Computed values

When La3Cu3Sb4 (I-43d) is calculated with r2SCAN with spin–orbit coupling, the hole-band spin splitting is 0.00 meV and the energy separation of the spin-split conduction bands is 0.00 meV.
When Ca3AsP (P21/c, monoclinic) is calculated with r2SCAN with spin–orbit coupling, the hole-band spin splitting is 0.00 meV, the k-linear spin-splitting coefficient of the valence band is 0.00 eV Å, the energy separation of the spin-split conduction bands is 0.00 meV and the CB spin-splitting coefficient α is 0.00 eV Å.
When ordered Ag3AuSe1.5S0.5 (C2, monoclinic) is calculated with r2SCAN with spin–orbit coupling, the hole-band spin splitting is 20 meV, the k-linear spin-splitting coefficient of the valence band is 0.30 eV Å, the energy separation of the spin-split conduction bands is 0.00 meV and the CB spin-splitting coefficient α is 0.10 eV Å.
We ran r2SCAN with spin–orbit coupling on C11H8BrN3O3 (P21, monoclinic) and found that its hole-band spin splitting is 0.00 meV and its energy separation of the spin-split conduction bands is 0.00 meV.
When Cs3InBi2 (Ibam, orthorhombic) is calculated with r2SCAN with spin–orbit coupling, the hole-band spin splitting is 0.00 meV, the k-linear spin-splitting coefficient of the valence band is 0.00 eV Å, the energy separation of the spin-split conduction bands is 0.00 meV and the CB spin-splitting coefficient α is 0.00 eV Å.
We ran r2SCAN with spin–orbit coupling on Ca4Bi2O (P21/m) and found that its hole-band spin splitting is 0.00 meV, its k-linear spin-splitting coefficient of the valence band is 0.00 eV Å, its energy separation of the spin-split conduction bands is 0.00 meV and its CB spin-splitting coefficient α is 0.00 eV Å.
When NaAgS2O3·H2O (Pc) is calculated with r2SCAN with spin–orbit coupling, the hole-band spin splitting is 58 meV, the k-linear spin-splitting coefficient of the valence band is 0.41 eV Å and the energy separation of the spin-split conduction bands is 0.00 meV.
When Zn2Ti3O8 (P63mc, hexagonal) is calculated with r2SCAN with spin–orbit coupling, the hole-band spin splitting is 0.00 meV and the energy separation of the spin-split conduction bands is 0.00 meV.
When C20H5F5 (P-1, triclinic) is calculated with r2SCAN with spin–orbit coupling, the hole-band spin splitting is 0.00 meV, the k-linear spin-splitting coefficient of the valence band is 0.00 eV Å, the energy separation of the spin-split conduction bands is 0.00 meV and the CB spin-splitting coefficient α is 0.00 eV Å.
When CsNaP3 (Fmmm, orthorhombic) is calculated with r2SCAN with spin–orbit coupling, the hole-band spin splitting is 0.00 meV, the k-linear spin-splitting coefficient of the valence band is 0.00 eV Å, the energy separation of the spin-split conduction bands is 0.00 meV and the CB spin-splitting coefficient α is 0.00 eV Å.
We ran r2SCAN with spin–orbit coupling on TlCu2TaS4 (Ama2) and found that its hole-band spin splitting is 0.00 meV, its energy separation of the spin-split conduction bands is 140 meV and its CB spin-splitting coefficient α is 0.89 eV Å.
When Sr5Ca3Si4 (Pm) is calculated with r2SCAN with spin–orbit coupling, the hole-band spin splitting is 4 meV, the k-linear spin-splitting coefficient of the valence band is 0.15 eV Å and the energy separation of the spin-split conduction bands is 0.00 meV.
When MgGa2TiO6 (R3, rhombohedral) is calculated with r2SCAN with spin–orbit coupling, the hole-band spin splitting is 19 meV and the energy separation of the spin-split conduction bands is 0.00 meV.
When RbTlIn2Br8 (I-4, tetragonal) is calculated with r2SCAN with spin–orbit coupling, the hole-band spin splitting is 54 meV and the energy separation of the spin-split conduction bands is 110 meV.
When K2HfSb2O6 (P-3m1, trigonal) is calculated with r2SCAN with spin–orbit coupling, the hole-band spin splitting is 0.00 meV, the k-linear spin-splitting coefficient of the valence band is 0.00 eV Å, the energy separation of the spin-split conduction bands is 0.00 meV and the CB spin-splitting coefficient α is 0.00 eV Å.
When Ga2SbOCl7 (P21/m) is calculated with r2SCAN with spin–orbit coupling, the hole-band spin splitting is 0.00 meV, the k-linear spin-splitting coefficient of the valence band is 0.00 eV Å, the energy separation of the spin-split conduction bands is 0.00 meV and the CB spin-splitting coefficient α is 0.00 eV Å.
When K3La(PO4)2 (P21/m, monoclinic) is calculated with r2SCAN with spin–orbit coupling, the hole-band spin splitting is 0.00 meV, the k-linear spin-splitting coefficient of the valence band is 0.00 eV Å, the energy separation of the spin-split conduction bands is 0.00 meV and the CB spin-splitting coefficient α is 0.00 eV Å.
When Fe2Si3 (Pbcn, orthorhombic) is calculated with r2SCAN with spin–orbit coupling, the hole-band spin splitting is 0.00 meV, the k-linear spin-splitting coefficient of the valence band is 0.00 eV Å, the energy separation of the spin-split conduction bands is 0.00 meV and the CB spin-splitting coefficient α is 0.00 eV Å.
We ran r2SCAN with spin–orbit coupling on KTlTeSe4 (Cm, monoclinic) and found that its hole-band spin splitting is 41 meV and its energy separation of the spin-split conduction bands is 31 meV.
When Cs3PbHg2Cl9 (P-3m1, trigonal) is calculated with r2SCAN with spin–orbit coupling, the hole-band spin splitting is 0.00 meV, the k-linear spin-splitting coefficient of the valence band is 0.00 eV Å, the energy separation of the spin-split conduction bands is 0.00 meV and the CB spin-splitting coefficient α is 0.00 eV Å.
We ran r2SCAN with spin–orbit coupling on C10H16N2O8 (P-1, triclinic) and found that its hole-band spin splitting is 0.00 meV, its k-linear spin-splitting coefficient of the valence band is 0.00 eV Å, its energy separation of the spin-split conduction bands is 0.00 meV and its CB spin-splitting coefficient α is 0.00 eV Å.
When C12H7Br2N (P21, monoclinic) is calculated with r2SCAN with spin–orbit coupling, the hole-band spin splitting is 3 meV and the energy separation of the spin-split conduction bands is 0.00 meV.
We ran r2SCAN with spin–orbit coupling on C16H32N4O8S2 (P-1) and found that its hole-band spin splitting is 0.00 meV, its k-linear spin-splitting coefficient of the valence band is 0.00 eV Å, its energy separation of the spin-split conduction bands is 0.00 meV and its CB spin-splitting coefficient α is 0.00 eV Å.
We ran r2SCAN with spin–orbit coupling on C16H14N8S2 (P21/c, monoclinic) and found that its hole-band spin splitting is 0.00 meV, its k-linear spin-splitting coefficient of the valence band is 0.00 eV Å, its energy separation of the spin-split conduction bands is 0.00 meV and its CB spin-splitting coefficient α is 0.00 eV Å.
We ran r2SCAN with spin–orbit coupling on BeBr2·H2O (Cmc21, orthorhombic) and found that its hole-band spin splitting is 0.00 meV, its k-linear spin-splitting coefficient of the valence band is 0.11 eV Å and its energy separation of the spin-split conduction bands is 0.00 meV.
We ran r2SCAN with spin–orbit coupling on RbLuZnS3 (Cmcm, orthorhombic) and found that its hole-band spin splitting is 0.00 meV, its k-linear spin-splitting coefficient of the valence band is 0.00 eV Å, its energy separation of the spin-split conduction bands is 0.00 meV and its CB spin-splitting coefficient α is 0.00 eV Å.
We ran r2SCAN with spin–orbit coupling on C13H17NO3 (Cc) and found that its hole-band spin splitting is 0.00 meV and its energy separation of the spin-split conduction bands is 0.00 meV.
When CdPd2(PO4)2 (Fddd, orthorhombic) is calculated with r2SCAN with spin–orbit coupling, the hole-band spin splitting is 0.00 meV, the k-linear spin-splitting coefficient of the valence band is 0.00 eV Å, the energy separation of the spin-split conduction bands is 0.00 meV and the CB spin-splitting coefficient α is 0.00 eV Å.
We ran r2SCAN with spin–orbit coupling on Cs4Na2ScGaF12 (R-3m) and found that its hole-band spin splitting is 0.00 meV, its k-linear spin-splitting coefficient of the valence band is 0.00 eV Å, its energy separation of the spin-split conduction bands is 0.00 meV and its CB spin-splitting coefficient α is 0.00 eV Å.
When ordered CaTe0.8Se0.2 (Immm, orthorhombic) is calculated with r2SCAN with spin–orbit coupling, the hole-band spin splitting is 0.00 meV, the k-linear spin-splitting coefficient of the valence band is 0.00 eV Å, the energy separation of the spin-split conduction bands is 0.00 meV and the CB spin-splitting coefficient α is 0.00 eV Å.
When langbeinite-type K2Zn2(SO4)3 is calculated with r2SCAN with spin–orbit coupling, the hole-band spin splitting is 4 meV and the energy separation of the spin-split conduction bands is 0.00 meV.
We ran r2SCAN with spin–orbit coupling on BaY2PdSe4 (Cmcm) and found that its hole-band spin splitting is 0.00 meV, its k-linear spin-splitting coefficient of the valence band is 0.00 eV Å, its energy separation of the spin-split conduction bands is 0.00 meV and its CB spin-splitting coefficient α is 0.00 eV Å.